Computed values

In the lab, Te (P3121) shows a work function of 4.7 eV (contact potential). PBEsol+SOC gives the (0001) surface plane of Te-I (9.9 Å film) a work function of 4.6 eV.